With DFT-r2SCAN, we obtain for an O atom (bonded to 3 In and 1 Zn; 3.69 Å from the defect) at interstitial H (charge -1; as a hydroxyl; nearest metals Ga at 2.4 Å, Zn at 2.6 Å, In at 2.8 Å, Ga at 3.1 Å and Zn at 3.3 Å) in amorphous InGaZnO4 (remark: such values missed their lab check; a learned potential made the glass; metals trap two of the electrons, and in HSE06 such forms are almost never as stable as charge +1; includes a lasting rearrangement of the glass) a C_Q (e²qQ/h) of ¹⁷O of -1.52 MHz and an asymmetry parameter of the nuclear quadrupole interaction of 0.58.